Relaxed structures from a DFT study of a free-standing (111) film of 10 cation layers cut from polar orthorhombic (Pca21) HfO2; polar axis c, with 1 × (OH⁻ added on the positive face and H⁺ added on the negative face) per 45 Å² cell

They can include metastable forms, forms that only their symmetry keeps from distorting, and reference structures, such as a clean host or a free molecule. Many lattices were held, and may come from another functional. Learned potentials proposed many of the starting structures, and made any amorphous part.

A film (2 H, 40 Hf and 81 O atoms), relaxed in r2SCAN+rVV10:
123
Lattice="7.1084 0 0 3.5377 6.319 0 0 0 44.5" pbc="T T F"
H 5.65 5.275 7.005
O 5.646 4.533 7.62
O 0.732 0.325 8.088
O 8.672 5.654 8.101
O 3.627 2.522 8.272
Hf 3.584 4.843 8.755
Hf 5.218 1.262 9.021
Hf 1.821 1.704 9.03
O 6.855 2.556 9.026
Hf 7.135 4.604 9.131
O 3.333 0.295 9.65
O 9.047 3.704 9.802
O 5.018 4.628 10.11
O 9.856 6.313 10.265
O 4.613 2.023 10.934
O 1.573 1.395 11.034
O 7.204 4.596 11.312
Hf 3.454 0.442 11.788
Hf 5.325 3.671 11.9
Hf 8.772 3.336 11.961
Hf 7.125 0.21 12.085
O 3.33 4.443 12.219
O 6.916 2.271 12.58
O 5.444 5.717 12.774
O 5.124 0.171 12.891
O 2.832 1.978 13.132
O 8.129 4.026 13.903
O 5.128 3.385 13.988
O 7.203 0.281 14.309
Hf 6.983 2.439 14.71
Hf 8.88 5.67 14.827
Hf 5.201 5.316 14.914
Hf 3.556 2.226 15.015
O 3.349 0.122 15.068
O 3.338 4.271 15.528
O 5.418 1.399 15.693
O 1.564 2.156 15.811
O 6.369 3.982 16.085
O 8.665 5.392 16.917
O 4.58 6.014 16.855
O 3.631 2.28 17.242
Hf 3.412 4.441 17.655
Hf 5.198 0.998 17.847
Hf 1.769 1.357 17.758
O 6.887 2.118 17.991
Hf 7.093 4.229 17.956
O 6.878 6.273 18.466
O 8.954 3.401 18.63
O 5.101 4.152 18.755
O 9.903 5.983 19.022
O 4.582 1.694 19.79
O 1.556 1.074 19.853
O 7.168 4.279 20.184
Hf 3.411 0.123 20.592
Hf 5.306 3.355 20.698
Hf 8.734 2.997 20.786
O 3.315 4.118 20.928
Hf 3.521 6.229 20.893
O 6.877 1.952 21.405
O 5.381 5.401 21.568
O 8.638 6.151 21.692
O 2.796 1.664 21.959
O 8.12 3.693 22.73
O 5.092 3.074 22.792
O 3.596 6.279 23.122
Hf 6.948 2.122 23.531
Hf 8.842 5.356 23.637
Hf 5.163 4.997 23.723
Hf 3.521 1.91 23.831
O 6.851 6.118 23.866
O 3.306 3.953 24.343
O 5.38 1.083 24.506
O 1.529 1.831 24.63
O 6.333 3.664 24.898
O 8.629 5.075 25.731
O 4.551 5.692 25.668
O 3.595 1.96 26.06
Hf 3.377 4.123 26.468
Hf 1.733 1.035 26.574
Hf 5.162 0.679 26.665
O 6.852 1.799 26.802
Hf 7.056 3.91 26.77
O 6.843 5.952 27.285
O 1.808 3.083 27.443
O 5.065 3.832 27.571
O 9.872 5.663 27.835
O 4.552 1.375 28.608
O 1.518 0.757 28.669
O 7.13 3.956 29.002
Hf 6.914 6.119 29.412
Hf 5.266 3.043 29.517
Hf 1.591 2.676 29.592
O 3.279 3.797 29.74
Hf 3.483 5.906 29.709
O 6.837 1.633 30.22
O 5.34 5.09 30.387
O 8.601 5.821 30.508
O 2.778 1.352 30.763
O 8.103 3.352 31.546
O 5.074 2.778 31.626
O 3.55 5.959 31.938
Hf 6.91 1.805 32.331
Hf 8.808 5.016 32.459
Hf 3.493 1.61 32.628
Hf 5.111 4.701 32.586
O 6.819 5.798 32.678
O 3.258 3.622 33.176
O 5.335 0.776 33.306
O 1.507 1.45 33.412
O 6.357 3.348 33.726
O 8.608 4.81 34.543
O 4.476 5.373 34.504
O 3.568 1.679 34.874
Hf 1.666 0.802 35.331
Hf 5.051 0.317 35.386
Hf 3.336 3.768 35.376
Hf 6.877 3.641 35.622
O 6.765 1.381 35.686
O 1.628 2.779 36.145
O 6.737 5.786 36.094
O 5.032 3.447 36.372
O 9.691 5.301 36.73
H 10.191 5.594 37.495

A film (2 H, 40 Hf and 81 O atoms), relaxed in r2SCAN+rVV10:
123
Lattice="7.1084 0 0 3.5377 6.319 0 0 0 44.6" pbc="T T F"
H 8.624 3.728 6.981
O 8.06 3.288 7.625
O 0.959 0.105 8.194
O 8.725 5.788 8.255
O 3.624 2.606 8.427
Hf 1.727 1.752 9.018
Hf 3.442 4.931 9.032
Hf 5.086 1.352 9.219
Hf 7.27 4.535 9.292
O 6.77 2.484 9.407
O 3.335 0.261 9.774
O 9.04 3.739 10.044
O 5.144 4.5 10.037
O 9.871 6.317 10.42
O 1.566 1.403 11.125
O 4.529 2.038 11.124
O 7.22 4.616 11.465
Hf 3.418 0.437 11.901
Hf 5.343 3.693 11.982
Hf 8.785 3.316 12.118
Hf 7.126 0.25 12.239
O 3.361 4.45 12.283
O 6.899 2.293 12.709
O 5.422 5.716 12.882
O 5.113 0.179 13.02
O 2.783 1.967 13.286
O 8.128 4.032 14.044
O 5.114 3.391 14.095
O 7.198 0.294 14.439
Hf 6.967 2.455 14.844
Hf 5.186 5.314 15.039
Hf 8.862 5.687 14.95
Hf 3.544 2.235 15.144
O 3.332 0.126 15.195
O 3.328 4.279 15.652
O 5.405 1.408 15.822
O 1.548 2.17 15.948
O 6.347 3.987 16.214
O 8.651 5.397 17.044
O 4.568 6.019 16.98
O 3.619 2.287 17.369
Hf 3.399 4.448 17.78
Hf 1.755 1.363 17.884
Hf 5.184 1.004 17.975
O 6.873 2.126 18.12
Hf 7.081 4.236 18.085
O 6.865 6.279 18.593
O 8.941 3.408 18.758
O 5.087 4.16 18.882
O 9.891 5.99 19.148
O 4.568 1.702 19.917
O 1.542 1.081 19.98
O 7.155 4.287 20.31
Hf 3.398 0.131 20.719
Hf 5.292 3.363 20.824
Hf 8.722 3.005 20.912
Hf 3.509 6.237 21.019
O 3.302 4.126 21.056
O 6.864 1.96 21.531
O 5.369 5.409 21.694
O 8.625 6.159 21.818
O 2.783 1.672 22.086
O 5.079 3.081 22.919
O 8.106 3.701 22.856
O 3.583 6.287 23.247
Hf 6.935 2.13 23.656
Hf 5.15 5.005 23.849
Hf 8.829 5.363 23.762
Hf 3.508 1.918 23.957
O 6.838 6.126 23.991
O 3.292 3.961 24.469
O 5.367 1.09 24.632
O 1.516 1.84 24.756
O 6.319 3.672 25.024
O 4.537 5.701 25.793
O 8.615 5.083 25.856
O 3.582 1.969 26.186
Hf 3.363 4.132 26.594
Hf 1.72 1.044 26.699
Hf 5.149 0.688 26.79
O 6.838 1.808 26.928
Hf 7.042 3.919 26.894
O 6.83 5.961 27.409
O 1.795 3.092 27.569
O 5.052 3.841 27.696
O 9.858 5.672 27.96
O 4.538 1.384 28.733
O 1.505 0.766 28.794
O 7.117 3.966 29.127
Hf 6.9 6.128 29.536
Hf 5.253 3.053 29.642
Hf 1.578 2.686 29.717
Hf 3.47 5.916 29.833
O 3.266 3.807 29.864
O 6.824 1.642 30.346
O 5.327 5.1 30.511
O 8.588 5.831 30.632
O 2.765 1.361 30.888
O 8.09 3.362 31.67
O 5.061 2.788 31.751
O 3.537 5.969 32.061
Hf 6.897 1.815 32.456
Hf 8.795 5.027 32.583
Hf 5.097 4.711 32.71
Hf 3.48 1.62 32.752
O 6.806 5.808 32.801
O 3.245 3.632 33.299
O 5.321 0.786 33.43
O 1.495 1.461 33.536
O 6.343 3.359 33.85
O 4.463 5.384 34.627
O 8.595 4.819 34.667
O 3.555 1.69 34.999
Hf 5.039 0.327 35.509
Hf 1.653 0.812 35.455
Hf 3.323 3.778 35.498
Hf 6.864 3.652 35.746
O 6.752 1.392 35.807
O 6.724 5.796 36.217
O 1.615 2.789 36.271
O 5.019 3.458 36.494
O 9.679 5.313 36.852
H 10.177 5.603 37.619
